{"formula": "MgZnIn4O8", "sg": "F-43m", "xc": "DFT-r2SCAN", "remark": "doubtful", "hole mass (harmonic mean over directions) [m_e]": 1.655}
{"formula": "α-SnSe", "sg": "Pnma, orthorhombic", "case": "atomically thin sheet, 1 ML", "xc": "rev-vdW-DF2", "hole mass (harmonic mean over directions) [m_e]": 0.125}
{"formula": "α-HgI2", "sg": "P4_2/nmc, tetragonal", "case": "atomically thin sheet, 2L", "xc": "r²SCAN+D3(BJ)", "hole mass (harmonic mean over directions) [m_e]": 0.767}
{"formula": "PtZnO2", "sg": "P4/nmm", "xc": "rev-vdW-DF2", "remark": "doubtful", "hole mass (harmonic mean over directions) [m_e]": 3.751}
{"formula": "AgHf2N3", "sg": "R-3m", "xc": "DFT-PBEsol", "remark": "doubtful", "hole mass (harmonic mean over directions) [m_e]": 1.713}
{"formula": "Ba2GeSe2S2", "sg": "P2_1/m, monoclinic", "xc": "DFT-PBEsol", "remark": "doubtful", "hole mass (harmonic mean over directions) [m_e]": 0.347}
{"formula": "1T-HfSe2", "sg": "P-3m1, trigonal", "xc": "optB88-vdW", "hole mass (harmonic mean over directions) [m_e]": 0.305}
{"formula": "Zr2Se3S3", "sg": "Pm", "case": "sheet, 2 layers", "xc": "PBE+D3(BJ)", "remark": "doubtful: the gap is so narrow that the bands may be inverted", "hole mass (harmonic mean over directions) [m_e]": 0.241}
{"formula": "ZrSn2S6", "sg": "C2/m, monoclinic", "xc": "GLLB-SC", "hole mass (harmonic mean over directions) [m_e]": 0.824}
{"formula": "Sc3In2GaN6", "sg": "R3, rhombohedral", "xc": "PW91", "remark": "doubtful", "hole mass (harmonic mean over directions) [m_e]": 0.538}
{"formula": "InScGaAlO6", "sg": "Cm, monoclinic", "xc": "DFT-PBE", "remark": "doubtful", "hole mass (harmonic mean over directions) [m_e]": 2.286}
{"formula": "ZrGeO4", "sg": "Cmmm, orthorhombic", "xc": "DFT-PBEsol", "hole mass (harmonic mean over directions) [m_e]": 1.697, "shear modulus (Hill average) [GPa]": 107.0, "Young's modulus (Hill average) [GPa]": 275.9, "Poisson's ratio (Hill average)": 0.289, "longitudinal speed of sound in a polycrystal [km/s]": 7.978}
{"formula": "Hf2ZrS2Se4", "sg": "Cm", "case": "sheet, 1 layer", "xc": "rev-vdW-DF2", "hole mass (harmonic mean over directions) [m_e]": 0.184}
{"formula": "BiSbTe3", "sg": "P2/m, monoclinic", "case": "atomically thin sheet, 1 ML", "xc": "PBE+D3(BJ)", "hole mass (harmonic mean over directions) [m_e]": 0.254}
{"formula": "Cd4ZnHgSSe5", "sg": "P1, triclinic", "xc": "DFT-PBE", "hole mass (harmonic mean over directions) [m_e]": 0.150, "energy of mixing from Cd4Hg2SSe5 and Cd4Zn2SSe5 in the Cm structure [meV/atom]": -1.291}
{"formula": "Al6AsP2Sb3", "sg": "Cm, monoclinic", "xc": "DFT-PBEsol", "hole mass (harmonic mean over directions) [m_e]": 0.215, "shear modulus (Hill average) [GPa]": 34.35, "Young's modulus (Hill average) [GPa]": 87.43, "highest zone-centre vibration of the computed cell [cm⁻¹]": 405.6, "energy of mixing from Al2AsSb and Al2PSb in the R3m structure [meV/atom]": -0.488}